Computed values

Fe3Al2Ge [P63/mmc], (10-10) surface by r2SCAN => γ_surf 1.69 J m-2